We ran RPBE on a two-dimensional crystal of MnTiO2Br2 and found that its net moment is 0.8 μB/atom. When monoclinic TaSi3C4 (Cm, No. 8) (+1.5% biaxial strain parallel to (100)) is calculated with PET-OMat-S (machine-learned potential), the energy relative to the unstrained cell is 5.745 meV/atom and the mean in-plane stress, positive in tension is 5.610 GPa. When trigonal GaBNP (P3m1, No. 156) (at 6 gigapascals) is calculated with rev-vdW-DF2, the volume is 12 Å³/atom. When SnWO5 (Pmn21) is calculated with PET-MAD-S 1.6 (machine-learned potential) (remark: without LO-TO splitting), the top optical phonon is 967 cm-1. We ran HSE03 on tetragonal Sr2ScNbO6 (P4/mmm, No. 123) and found that its computed smallest direct gap is 2.050 eV. We ran SevenNet-l3i5 (machine-learned potential) on CuIn2Sn2 (C2/c) (-1% biaxial strain in the (100) plane) and found that its volume is 24 Å³/atom. We ran DFT-PBE on orthorhombic ordered InSe0.125S0.125Te0.75 (Cmm2, No. 35) and found that its energy of formation is -0.3 eV/atom. When orthorhombic ordered Ga0.4Al0.6P0.8As0.2 (Imm2, No. 44) is calculated with DFT-r2SCAN, the hole mass (harmonic mean over directions) is 0.290 m_e. When Nb2O5 (phase not stated) is measured, the formation enthalpy is -2.8805 eV/atom. When Nb2O5 (C2/m) is calculated with DFT-PBE, the energy of formation is -2.6 eV/atom. When orthorhombic MgScGe2 (Amm2, No. 38) (-0.8% biaxial strain parallel to (001)) is calculated with DFT-PBEsol, the density of states within about 0.2 eV of the Fermi level is 0.446 states/eV per atom, the mean Fermi velocity is 4.474 10⁵ m/s, the energy relative to the unstrained cell is 1.509 meV/atom and the mean in-plane stress, positive in tension is -1.527 GPa. When trigonal Co3Pd (P-3m1, No. 164) (-3% [0001] uniaxial strain) is calculated with DFT-PBEsol, the mean transverse strain is 0.854 %. We ran DFT-PBEsol on monoclinic La2Lu2N3F3 (Pm, No. 6) (-2% biaxial strain parallel to (001)) and found that its volume is 15 Å³/atom. We ran PET-MAD-S 1.6 (machine-learned potential) on rhombohedral ordered Ga0.8Al0.2As0.4Sb0.6 (R3m, No. 160) and found that its shear modulus (Hill average) is 32.73 GPa, its Young's modulus (Hill average) is 81.89 GPa, its elastic constant C11 is 101.7 GPa, its elastic constant C12 is 32.34 GPa, its elastic constant C13 is 27.61 GPa and its elastic constant C33 is 114.9 GPa. When monoclinic ordered Mg0.5Zn0.5O (Cm, No. 8) (44% unlike-species pairs, Cm ordering) is calculated with SevenNet-0 (machine-learned potential), the volume is 12 Å³/atom. When trigonal ScGe2SbTe5 (P3m1, No. 156) (+1% [11-20] uniaxial strain) is calculated with DFT (LDA) (remark: doubtful: the k-points may have missed a band edge, or a crossing of bands), the mean electron mass is 0.42 m_e. We ran DFT-PBEsol on full-Heusler TiFe2Sn ((001)-plane biaxial strain: +1%, cell clamped out of plane) and found that its mean distance to the nearest neighbour is 2.601 Å, its shortest distance from Sn to its first shell of neighbours is 2.601 Å and its longest distance from Sn to its first shell of neighbours is 2.601 Å. We ran DFT-PBEsol on cubic sodium hexafluoroindate (Fm-3m, No. 225) and found that its mean electron mass is 0.57 m_e. When buetschliite (K2CaC2O6) (-1% biaxial strain parallel to (0001)) is calculated with SCAN, the computed smallest direct gap is 4.988 eV. When rhombohedral Cu2Sc3GaO8 (R-3m, No. 166) is calculated with WC, the net moment is 0.1 μB/atom. When zincblende magnesium telluride is calculated with DFT-r2SCAN, the bulk modulus is 37 GPa. When ZrOHCl (Pmm2) (+0.8% biaxial strain in the (001) plane) is calculated with DFT-PBE, the density of states within about 0.2 eV of the Fermi level is 0.573 states/eV per atom, the mean Fermi velocity is 2.153 10⁵ m/s, the energy relative to the unstrained cell is 0.849 meV/atom and the mean in-plane stress, positive in tension is 1.461 GPa. When orthorhombic VTiSi2 (Cmmm, No. 65) (uniaxial [001] strain of +3%, laterally clamped) is calculated with MACE-MPA-0 (machine-learned potential), the energy relative to the unstrained cell is 10.40 meV/atom and the uniaxial stress, positive in tension is 7.568 GPa. When trigonal PbSi2CGe2 (P3m1, No. 156) is calculated with DFT-PBE, the density of states within about 0.2 eV of the Fermi level is 0.304 states/eV per atom, the shear modulus (Hill average) is 15.81 GPa, the Young's modulus (Hill average) is 43.37 GPa, the elastic constant C11 is 119.5 GPa, the elastic constant C12 is 52.10 GPa and the elastic constant C13 is 23.76 GPa. When orthorhombic ScPb2SbO6 (Imm2, No. 44) (-1.6% biaxial strain parallel to (100)) is calculated with DFT-PBE, the hole mass (harmonic mean over directions) is 0.654 m_e, the energy relative to the unstrained cell is 5.146 meV/atom and the mean in-plane stress, positive in tension is -3.659 GPa.